With revPBE, we obtain for layered LiNiO2 in R-3m (+1.5% biaxial strain in the (0001) plane) a mean Fermi velocity of 1.529 10⁵ m/s, a spin polarisation near the Fermi level of 100 % and a largest spin moment on one atom of 0.801 μB.

With SCAN, we obtain for CdAu₃ in Pm3̄m, #221 (remark: doubtful) a mean Fermi velocity of 11.44 10⁵ m/s.

Calculations on InAuTe₂ in P3m1, #156 with DFT (PBEsol) (remark: doubtful) yield a mean Fermi velocity of 3.112 10⁵ m/s.

Calculations on delta-NbN with WC yield a mean Fermi velocity of 9.028 10⁵ m/s.

Calculations on Ru₂NbTi in Fm3̄m, #225 (at 10 GPa) with r2SCAN meta-GGA yield a mean Fermi velocity of 3.761 10⁵ m/s.

Calculations on VAlGe₂ in R3m, #160 with DFT-LDA yield a mean Fermi velocity of 2.249 10⁵ m/s.

With DFT-LDA, we obtain for PbNa in P4/mmm, #123 (remark: doubtful) a mean Fermi velocity of 10.56 10⁵ m/s.

Calculations on ordered Sn₀.₅Ge₀.₅ in R3̄m, #166 with DFT (PBE) (remark: doubtful) yield a mean Fermi velocity of 7.060 10⁵ m/s.

With DFT (PBE), we obtain for trigonal BaSi₂ in P3̄m1, #164 (remark: doubtful) a mean Fermi velocity of 5.446 10⁵ m/s.

Calculations on AlInAsN in Pmm2, #25 (+1.5% biaxial strain in the (001) plane, other dimensions held) with DFT (PBE) yield a mean Fermi velocity of 7.238 10⁵ m/s, an energy relative to the unstrained cell of 4.529 meV/atom and a mean in-plane stress, positive in tension of 2.664 GPa.

Calculations on hcp Au in P6₃/mmc, #194 with DFT-LDA yield a mean Fermi velocity of 12.33 10⁵ m/s.

Calculations on hexagonal close-packed Zr (at 2 GPa) with DFT (PBEsol) (remark: doubtful) yield a mean Fermi velocity of 3.461 10⁵ m/s.